Simulation summary

Within r2SCAN, YCoC in P42/mmc is found to have a centroid of the Y-projected phonon DOS of 159 cm⁻¹, a centroid of the Co-projected phonon DOS of 209 cm⁻¹ and a centroid of the C-projected phonon DOS of 579 cm⁻¹.
La2MgS4 in Pnma was studied in r2SCAN+rVV10, where its centroid of the La-projected phonon DOS equals 106 cm⁻¹, its centroid of the Mg-projected phonon DOS equals 257 cm⁻¹ and its centroid of the S-projected phonon DOS equals 211 cm⁻¹.
Within r2SCAN, NiGaV3Se8 in R3m is found to have a centroid of the Ni-projected phonon DOS of 165 cm⁻¹, a centroid of the Ga-projected phonon DOS of 174 cm⁻¹, a centroid of the V-projected phonon DOS of 210 cm⁻¹ and a centroid of the Se-projected phonon DOS of 152 cm⁻¹.
BaAl(BO3)F2 in P-62c was studied in r2SCAN, where its centroid of the Ba-projected phonon DOS equals 96 cm⁻¹, its centroid of the Al-projected phonon DOS equals 464 cm⁻¹, its centroid of the B-projected phonon DOS equals 915 cm⁻¹, its centroid of the O-projected phonon DOS equals 530 cm⁻¹ and its centroid of the F-projected phonon DOS equals 280 cm⁻¹.